compound & space group & case & method & atomic volume [Å^3/atom] \\
\hline
PbCdGeS4 & I-4, No. 82 & biaxial ε∥ = +1.2%, (001) plane & PBE & 30 \\